r2SCAN+rVV10 predicts that tricarbonyl(cycloheptatriene)molybdenum adsorbed on a full inhibitor layer of acetic acid (bound by AcOH → C2H3O2* + ½ H2; 5.6 per nm²), less one molecule per cell, on clean TiN (100) facet (1.78 nm² periodic slab model) has a shortest O–Ti distance between the molecule and the surface (O in the molecule, Ti in the surface) of 2.20 Å, a z(Mo, precursor) − z(top heavy atom, undisturbed layer) of 0.8 Å and a net Bader charge of the adsorbed molecule of -0.10 e.
r2SCAN ΔSCF on r2SCAN+rVV10 geometries predicts that a Cl atom (in Cl2MoO2; bonded to Mo) of reacted MoO2Cl2 (split into ClMo (on Al), 2 × O (on Al) and Cl (on Al)) on bare Al(111) slab (adsorbed at a surface density of 0.91 × 10¹⁴ per cm²) (remark: its lab check passed, but had no case like this; other products may be lower) has a Cl 2p3/2 core-level binding energy (CLBE, Fermi-level reference, aligned to one measured peak) of 198.16 eV.
r2SCAN on HSE06 geometries predicts that the vacancy–zinc complex (V_In–Zn_In) in bixbyite In2O3 (charge -1, spin 1/2, on the In site with 6 O at a mean 2.18 Å and the In site with 6 O at a mean 2.19 Å, about C1 symmetry, nucleus: O with 1 Zn at 2.13 Å and 3 In at 2.17 to 2.20 Å, 2.88 Å from the atom with the most spin) (remark: the sign means little, as η is near 1) has an e²qQ/h for ¹⁷O of 0.80 MHz.
rev-vdW-DF2 predicts that Al(acac) adsorbed on Al/Rh-terminated RhAl(110) (acac: acetylacetonate) has a minimum adsorbate–surface Al–Rh distance of 2.44 Å, a minimum Al(ads)-Al(surf) bond distance of 2.91 Å, a maximum C–C bond distance in the adsorbate of 1.49 Å, a maximum Al–O bond distance in the adsorbate of 1.84 Å and a d_C–O of the adsorbed species of 1.30 Å.
RPBE//rev-vdW-DF2 predicts that the step in which adsorbed CH2CCHC and adsorbed O react to give adsorbed CHCCHC and adsorbed OH on Ru(0001) has an Ea relative to separately adsorbed reactants of 1.60 eV.
DFT-LDA gives polar orthorhombic (Pca21) ZrO2 with Ta on 3.12% of the cation sites and N on 1.56% of the anion sites (σ = 0, Zr31TaO63N SQS (one configuration), monodomain, direction 1 = longest axis, direction 3 = +P defined from the fluorite structure) (remark: not checked against measurements) an elastic constant C44 of 87 GPa, an elastic constant C55 of 94 GPa and an elastic constant C66 of 131 GPa.
PBEsol + defect scattering theory gives copper-site silver in Al2Cu (space group I4/mcm) (remark: not checked against measurements) an isotropic average of the dilute-limit defect resistivity per at.% of 0.556 μΩ cm per at.%.
PBEsol ΔSCF on HSE06 geometries gives an O atom (bonded to 2 Si at 1.62 to 1.65 Å with an angle of 166°; 3.3 Å from the defect's centre; 0.6 Å into the amorphous Si4O5N2 from the interface) at a Si dangling bond (backed by three Si, a centre of the Pb family) with added F (charge 0; 0.9 Å into the Si from the interface) in a stack of Si4O5N2-covered Si(001) (remark: atoms' shifts narrowly missed their lab check; one small model of the interface) a ΔBE(O 1s) vs. the interior mean of defect-free amorphous Si4O5N2 of -0.82 eV, a ΔE_init(O 1s) relative to the mean binding energy inside defect-free a-Si4O5N2 of -0.03 eV and an O 1s final-state shift, referenced to the mean peak position in the interior of the pristine amorphous Si4O5N2 of -0.79 eV.